First-principles data

formula, space group, system, method, remark, result
trigonal HfMo2O8, P-3m1, -2.4% biaxial strain in the (0001) plane, r2SCAN+D3(BJ), -, strain energy 7.126 meV per atom; mean biaxial stress (tension positive) -2.955 GPa
rock salt InAs, -, -3% uniaxial strain along [110], optB88-vdW, doubtful, strain energy 4.380 meV per atom
tetragonal VRhZn, P4/nmm, -2% biaxial strain in the (001) plane, r²SCAN, -, strain energy 9.020 meV per atom; mean biaxial stress (tension positive) -5.358 GPa
trigonal Ca2In2S5, P-3m1, +1.6% biaxial strain in the (0001) plane, vdW-DF2, -, strain energy 3.436 meV per atom; mean biaxial stress (tension positive) 1.281 GPa
tetragonal TiSi4C5, I-4, +2.4% biaxial strain in the (001) plane, r²SCAN, -, strain energy 13.09 meV per atom; mean biaxial stress (tension positive) 7.823 GPa
hexagonal ordered Mg0.75Zn0.25O, P-6m2, +3% uniaxial strain along [11-20], rigid-ion Morse (force field), -, "strain energy 1.444 meV per atom; uniaxial stress (+ tensile, − compressive) 1.323 GPa"
orthorhombic CsMgAgS2, Cmme, +1.5% biaxial strain in the (010) plane, AM05, -, strain energy 1.837 meV per atom; mean biaxial stress (tension positive) 0.692 GPa
orthorhombic BaZnO2, Cmcm, "-1.5% biaxial strain in the (001) plane, other dimensions held", PBEsol, -, strain energy 6.933 meV per atom; mean biaxial stress (tension positive) -4.454 GPa
monoclinic Rb3BAs2, C2/c, +5.4% shear strain between [001] and [010], LDA, -, strain energy 2.399 meV per atom; shear stress 0.445 GPa
rhombohedral MgCaO2, R-3m, -0.8% biaxial strain in the (0001) plane, SevenNet-l3i5 (machine-learned potential), -, strain energy 1.198 meV per atom; mean biaxial stress (tension positive) -2.056 GPa
half-Heusler TiPdGe, -, +1.5% biaxial strain in the (110) plane, PET-OMat-S (machine-learned potential), -, strain energy 5.425 meV per atom; mean biaxial stress (tension positive) 3.196 GPa
orthorhombic ordered Mg0.5Zn0.5O, Pmmn, -0.75% biaxial strain in the (100) plane, r²SCAN, -, strain energy 1.304 meV per atom; mean biaxial stress (tension positive) -2.823 GPa
hcp Cd, P63/mmc, -0.75% uniaxial strain along [11-20], MACE-MPA-0 (machine-learned potential), -, "strain energy 0.175 meV per atom; uniaxial stress (+ tensile, − compressive) -0.344 GPa"
tetragonal MgAg2GeSe4, I-4, "+1.6% uniaxial strain along [100], other dimensions held", r²SCAN, -, "strain energy 1.318 meV per atom; uniaxial stress (+ tensile, − compressive) 1.014 GPa"
wurtzite ZnO, P63mc, -0.8% biaxial strain in the (10-10) plane, AM05, -, strain energy 0.966 meV per atom; mean biaxial stress (tension positive) -1.697 GPa
trigonal ordered Hf0.5Zr0.5STe, P-3m1, +1.5% biaxial strain in the (0001) plane, r2SCAN+rVV10, doubtful, strain energy 4.532 meV per atom
rhombohedral ordered In0.5Ga0.5YN2, R3m, +3.6% uniaxial strain along [11-20], PET-OMAD-S+D3(BJ) (machine-learned potential), -, "strain energy 6.877 meV per atom; uniaxial stress (+ tensile, − compressive) 3.739 GPa"
monoclinic ordered Cd0.25Zn0.75Se0.75Te0.25, Cm, +1.5% uniaxial strain along [001], PBEsol, -, "strain energy 1.014 meV per atom; uniaxial stress (+ tensile, − compressive) 0.870 GPa"
CaGeO3 perovskite, Pnma, +1% uniaxial strain along [001], r²SCAN, -, "strain energy 0.880 meV per atom; uniaxial stress (+ tensile, − compressive) 2.753 GPa"
rhombohedral Zn2AlBiO6, R3, -2% biaxial strain in the (11-20) plane, PET-OMat-S (machine-learned potential), -, strain energy 6.960 meV per atom; mean biaxial stress (tension positive) -5.087 GPa
hcp Ru, P6_3/mmc, "+3% uniaxial strain along [0001], other dimensions held", r²SCAN, doubtful, strain energy 23.86 meV per atom
Y2O2Se, P-3m1, +1.2% biaxial strain in the (0001) plane, PET-OMat-S (machine-learned potential), -, strain energy 3.136 meV per atom; mean biaxial stress (tension positive) 2.325 GPa
trigonal BaPtBiO6, P312, +0.5% uniaxial strain along [11-20], MACE-MPA-0 (machine-learned potential), -, "strain energy 0.106 meV per atom; uniaxial stress (+ tensile, − compressive) 0.400 GPa"
tetragonal MgAl2Se4, I-42m, -1.5% biaxial strain in the (001) plane, r2SCAN+D3(BJ), -, strain energy 3.170 meV per atom; mean biaxial stress (tension positive) -1.398 GPa
Cs2Pd2PtSe4, Fmmm, -1.5% biaxial strain in the (010) plane, r²SCAN, -, strain energy 1.445 meV per atom; mean biaxial stress (tension positive) -0.524 GPa
Rb2AsOF5, I4mm, -1% biaxial strain in the (110) plane, r²SCAN, -, strain energy 0.329 meV per atom; mean biaxial stress (tension positive) -0.305 GPa
wurtz-stannite Ag2CdSiS4, -, +0.8% biaxial strain in the (010) plane, PBEsol+D3, -, strain energy 0.640 meV per atom; mean biaxial stress (tension positive) 0.600 GPa
monoclinic SiO2, C2, "+1.5% uniaxial strain along [100], other dimensions held", Tersoff (force field), -, "strain energy 1.600 meV per atom; uniaxial stress (+ tensile, − compressive) 1.848 GPa"
tetragonal BaO2, I4/mmm, +1.2% shear strain between [001] and [110], r²SCAN, -, strain energy 0.232 meV per atom; shear stress 0.377 GPa
tetragonal Ag2Cu2TiTe4, I-42m, -0.75% biaxial strain in the (001) plane, PET-MAD-S 1.6 (machine-learned potential), -, strain energy 0.553 meV per atom; mean biaxial stress (tension positive) -0.446 GPa
monoclinic CuAg2C3N3S3, Cm, "+3.6% biaxial strain in the (001) plane, other dimensions held", r²SCAN, -, strain energy 8.612 meV per atom; mean biaxial stress (tension positive) 1.708 GPa
cubic Si4C3Ge, P-43m, +3% biaxial strain in the (001) plane, PBEsol, -, strain energy 19.79 meV per atom; mean biaxial stress (tension positive) 8.198 GPa